DFT results

With r2SCAN+rVV10, we obtain for Rb3Ba2US6 [C2/m] an electron mass (at 10° from [101]) of 5.8 m_e, an electron mass (along b) of 6.2 m_e and an electron mass (at 12° from [10−1]) of 6.3 m_e. With r2SCAN+U, we obtain for LiCo$_2$P$_3$O$_{10}$ [P2$_1$/m] an electron mass (along b) of 16 m_e. With r2SCAN+U, we obtain for RbYbCoO$_3$ [Cmcm] an electron mass (along a) of 26 m_e. With r2SCAN+rVV10, we obtain for C16H13ClOS [Cc] an electron mass (along c) of 4.0 m_e and an electron mass (along b) of 4.3 m_e. With r2SCAN+U, we obtain for Ca$_2$CoAlO$_5$ [P1] an electron mass (at 2° from a) of 1.3 m_e, an electron mass (at 5° from b) of 2.4 m_e and an electron mass (at 4° from the normal to the ab plane) of 5.0 m_e. With r2SCAN+rVV10, we obtain for C$_{10}$H$_6$BrN$_3$S [P$\bar{1}$] an electron mass (at 15° from [10−1]) of 2.6 m_e, an electron mass (at 21° from [1−10]) of 4.6 m_e and an electron mass (at 15° from [111]) of 23 m_e. Calculations on Ca4SbAsBr2 [P2/m] with r2SCAN+rVV10 yield an electron mass (along b) of 0.39 m_e, an electron mass (at 4° from [101]) of 0.47 m_e and an electron mass (at 6° from [10−1]) of 0.56 m_e. Calculations on BaAgCd$_2$F$_8$ [P$\bar{1}$] with DFT (r2SCAN) yield an electron mass (at 4° from c) of 23 m_e and an electron mass (at 7° from the normal to the bc plane) of 31 m_e. Calculations on IrBr$_3$ (iridium tribromide) [C2/m] with r2SCAN+rVV10 yield an electron mass (at 7° from [101]) of 0.76 m_e, an electron mass (along b) of 2.2 m_e and an electron mass (at 7° from [10−1]) of 2.6 m_e. With DFT (r2SCAN), we obtain for Be$_4$H$_7$Cl [Pmn2$_1$] an electron mass (along a) of 0.45 m_e, an electron mass (along b) of 0.76 m_e and an electron mass (along c) of 1.1 m_e. With r2SCAN+U, we obtain for NiCr2O4 [Ima2] an electron mass (along a) of 5.6 m_e, an electron mass (along c) of 6.0 m_e and an electron mass (along b) of 45 m_e. With DFT (r2SCAN), we obtain for K$_3$Pr$_2$SmO$_6$ [C2/m] an electron mass (at 8° from [101]) of 0.70 m_e, an electron mass (along b) of 0.71 m_e and an electron mass (at 11° from [10−1]) of 0.72 m_e.